DFT results

We ran r2SCAN on the Si-F pair (Si on Cu's site and F on Cu's site) in copper (space group Fm-3m) (108-site supercell, pair separation 1.80 Å, lattice-site separation 2.53 Å, 4 common host neighbors) and found that its d_min(F-Cu) is 2.35 Å and its displacement of F from the ideal lattice site is 0.86 Å.